DFT-LDA gives LaLuN2 in P4/mmm (remark: doubtful: the cell and its end members may not have kept one structure) a mixing enthalpy with respect to Fm3̄m LuN and Fm3̄m LaN of 198.3 meV per atom.
DFT-LDA gives LaLu3N4 in Pm-3m (remark: doubtful: the cell and its end members may not have kept one structure) a mixing enthalpy with respect to Fm3̄m LuN and Fm3̄m LaN of 168.0 meV per atom.